{"formula": "amorphous InGaZnO4 with a low mass density of 4.75 g cm⁻³", "case": "O atom (neighbours Ga at 1.84 Å (which has 4 O), In at 2.10 Å (4 O), In at 2.15 Å (6 O); 2.65 Å from the defect) at an O vacancy (charge 0; the missing O was bonded to 1 In, 1 Ga and 2 Zn; nearest metals Zn at 2.1 Å, Ga at 2.2 Å, In at 2.3 Å, Zn at 2.4 Å and Zn at 3.0 Å), broadening of 1 eV, energy axis shifted so the ZnO peak matches experiment", "xc": "LAK with a full core hole on r²SCAN geometries", "remark": "not checked against measurements; a learned potential made the glass", "peak absorption cross section at the oxygen K edge (1st peak out of 3) [Mb]": 0.97, "oxygen K-edge photoabsorption cross section at peak 2 of 3 [Mb]": 1.06, "maximum cross-section of the 3rd of 3 peaks in the O K-edge absorption spectrum [Mb]": 0.53}